* CaPb3 [Pm-3m]: DFT (LDA) (remark: doubtful) density of states within about 0.2 eV of the Fermi energy 0.474 states/eV per atom, mean Fermi velocity ⟨vF⟩ 4.860 10⁵ m/s
* YPd6Sb [P4/mmm], -1.2% uniaxial strain along [001]: OFR2 density of states within about 0.2 eV of the Fermi energy 0.420 states/eV per atom
* CoN [F-43m], -2% biaxial strain in the (110) plane: hybrid DFT (HSE06) density of states within about 0.2 eV of the Fermi energy 0.532 states/eV per atom, mean Fermi velocity ⟨vF⟩ 6.643 10⁵ m/s
* InPbSb [P6₃mc, hexagonal]: TM density of states within about 0.2 eV of the Fermi energy 0.402 states/eV per atom
* Cu2Al3 [P-3m1], +1.6% biaxial strain in the (10-10) plane: MN15-L density of states within about 0.2 eV of the Fermi energy 0.227 states/eV per atom
* Ca₂Pt₂GaSn₃ [Cm, monoclinic]: hybrid DFT (HSE06) density of states within about 0.2 eV of the Fermi energy 0.284 states/eV per atom
* Ta₂MoSe₄Te₂ [P3m1, trigonal]: DFT (LDA) density of states within about 0.2 eV of the Fermi energy 0.630 states/eV per atom
* Pd2PtSn4 [C2/m]: WC density of states within about 0.2 eV of the Fermi energy 0.381 states/eV per atom
* ordered Y₂Co₂In₀.₅Ga₀.₅ [C2, monoclinic], FM: hybrid DFT (HSE06) density of states within about 0.2 eV of the Fermi energy 0.420 states/eV per atom, spin polarization ratio near the Fermi energy -18.60 %, largest local spin magnetic moment μ_spin 1.935 μB
* Cu2SnSiP4 [I-4]: DFT (r2SCAN) density of states within about 0.2 eV of the Fermi energy 0.486 states/eV per atom
* molybdenum phosphide [P6₃/mmc, hexagonal], under biaxial strain of +2% in the (0001) plane: WC density of states within about 0.2 eV of the Fermi energy 0.427 states/eV per atom, mean Fermi velocity ⟨vF⟩ 5.792 10⁵ m/s
* ScTa₂Ga₄ [I4/mmm, tetragonal], using the ScV₂Ga₄ cell parameters: AM05 density of states within about 0.2 eV of the Fermi energy 0.389 states/eV per atom